DFT results

r2SCAN+rVV10 predicts that Cd_Pd (next to 7 Ge and 1 Pd) in Ge4Pd3 in R-3m (1 in every 12 substituted) has a density of states within about 0.4 eV of the Fermi level of 0.373 states/eV per atom.

optPBE-vdW gives neptunium arsenide(001) surface in Fm-3m (5.7-Å-thick slab) a work function of 4.19 eV.

LDA predicts that the (11-20) surface of Ti4AlC2S in P-6m2 (7.8 Å film) has a density of states within about 0.2 eV of the Fermi level of 0.605 states/eV per atom.

HSE06 predicts that InLaSc(001) surface in P4/nmm (7.8-Å-thick slab) has a work function of 2.52 eV.